| crystal | space group | system | theory | remark | result | observed |
|---|---|---|---|---|---|---|
| triclinic Cd2HgS2Se | P1, #1 | - | BEEF-vdW | - | computed E_gap 0.7 eV | - |
| Cd3In2GaP3Se3 | Cm | - | HISS | - | cell volume per atom 26 Å3/atom | - |
| chalcopyrite copper aluminium ditelluride | - | -2.4% biaxial strain in the (001) plane, other dimensions held | PBEsol+D3 | - | computed smallest valence-to-conduction band gap at the same k-point 1.503 eV | unstrained CuAlTe2 (chalcopyrite, I-42d): band gap = 2.06 eV (300 K) |
| Sc3AlN4 | I4/mmm | -0.5% biaxial strain in the (001) plane | r2SCAN meta-GGA | - | cell volume per atom 11 Å3/atom | - |
| trigonal ordered ZnS0.5Te0.5 | P3m1, #156 | +3% uniaxial strain along [0001], other dimensions held | r2SCAN meta-GGA | - | strain energy Es 7.564 meV atom⁻¹; σ (uniaxial, tension positive) 3.607 GPa | - |
| trigonal Al2C4Mo3Nb3 | P3m1, #156 | - | DFT (PBEsol) | without LO-TO splitting | maximum zone-center phonon frequency (no LO-TO splitting) 662 cm⁻¹ | - |
| Ge3Sn3Se2Te4 | C2/m | - | HSE06 hybrid DFT | - | computed E_gap 0.3 eV | - |
| trigonal HfPbSe3Te | P3m1, #156 | +2.4% biaxial strain in the (0001) plane | r2SCAN+D3(BJ) | - | density of states within about 0.2 eV of the Fermi energy 0.172 states/eV per atom; strain energy Es 10.14 meV atom⁻¹; mean in-plane stress σ∥ (positive = tensile) 2.337 GPa | - |
| trigonal C3SiTiV | P3m1, #156 | +3.6% shear strain between [11-20] and [1-100] | HSE06 hybrid DFT | - | computed E_gap 0.0 eV | - |
| monoclinic ordered Ge0.25Si0.75 | C2/m, #12 | - | DFT (PBEsol) | - | cell volume per atom 21 Å3/atom | - |
| tetragonal Au3In | I4/mmm, #139 | - | DFT (PBEsol) | - | (ρλ)_ab 9.662 10⁻¹⁶ Ω m²; ρλ along the c-axis 12.70 10⁻¹⁶ Ω m² | - |
| dolomite-type C2MgO6Sr | - | - | r2SCAN meta-GGA | - | computed E_gap 5.6 eV | - |